{"compound": "amorphous SiO2 surface bearing 4.1 OH groups per nm²", "system": "reaction [C11H19O2]* + Mo(CO)6 → [C11H19O2]Mo(CO)5* + CO at a full inhibitor layer of 2,2,6,6-tetramethyl-3,5-heptanedione (enol) (bound by Hthd + OH* → C11H19O2* + H2O; 1.4 per nm²), 1.45 nm² cell", "method": "r2SCAN+rVV10", "remark": "not checked against measurements; an unconfirmed saddle; one patch of a glass that a learned potential made; the reference layer relaxed to a lower form; the slab has a lower form", "energy of the transition state with respect to the separated reactants [eV]": 1.49, "surface reaction barrier starting from the adsorbed state [eV]": 2.03}